When a surface Cu atom (bonded to 9 Cu, and to O of the adsorbate; 0.1 Å above the adsorbate-free surface's top heavy atom) beside intact adsorbed MeSO3H on clean Cu(111) (1.14 nm⁻² coverage) is calculated with PBEsol ΔSCF on r2SCAN+rVV10 geometries (remark: its lab check passed, but had no case like this), the copper 2p3/2 electron binding energy below the Fermi level after calibration against a single experimental peak is 932.42 eV and the binding energy offset of the copper 2p3/2 photoemission peak from the substrate's own peak is -0.39 eV.